First-principles data

- InGaZnO4 quenched into the amorphous state at 270 K ps⁻¹, In atom (bonded to 6 O at 2.15 to 2.33 Å), defect-free, quenched sample 1: LAK on r²SCAN geometries (remark: such values missed their lab check, which had only other elements; a learned potential made the glass; the sign means little, as η is near 1) ¹¹⁵In NQCC (C_Q) 148 MHz